(2×1)-reconstructed silicon (100) surface with one bromine atom bonded to each dimer atom, one impact of a neutral 25 eV Br atom, at normal incidence onto a 0 K slab, aimed 0.1 Å from the highest Si, flight line 0.77 Å from Br (2.1 Å above the top) and 0.10 Å from Si (at the top), depth below the top host atom, heights above it negative | r²SCAN molecular dynamics (remark: one trajectory, not a mean) | E_kin of the projectile at 1.2 fs 25.22 eV | E_kin of the projectile at 9.2 fs 25.25 eV | E_kin of the projectile at 17.3 fs 25.24 eV | E_kin of the projectile at 25.4 fs 24.08 eV | E_kin of the projectile at 34.2 fs 15.34 eV | E_kin of the projectile at 37.3 fs 10.57 eV
fluorinated (1̄11) facet of m-HfO₂ carrying 18.3 F per nm², one impact of a neutral 25 eV Br atom, projectile launched perpendicular to the surface, aimed to miss fluorine at height 1.0 Å by 1.14 Å and hafnium at depth 0.5 Å by 1.30 Å, 0 K substrate, negative depths lie above the highest host atom | r²SCAN molecular dynamics (remark: one trajectory, not a mean) | E_kin of the projectile at 52.5 fs 6.51 eV | E_kin of the projectile at 60.7 fs 4.58 eV | E_kin of the projectile at 120.3 fs 1.54 eV | E_kin of the projectile at 182.3 fs 1.52 eV | E_kin of the projectile at 215.3 fs 1.53 eV | E_kin of the projectile at 281.3 fs 1.65 eV